r²SCAN predicts that PbHfO3 (R-3) has a lattice constant a of 5.498 Å, a lattice constant c of 19.96 Å, a density of 8.267 g/cm³, a mean distance to the nearest neighbour of 2.120 Å and a shortest distance between two atoms of 2.082 Å.
HSE gives the (0 1 0) facet of HgMg2S3 (Fdd2, #43) (6.1 Å thick layer) a computed band gap of 3.28 eV.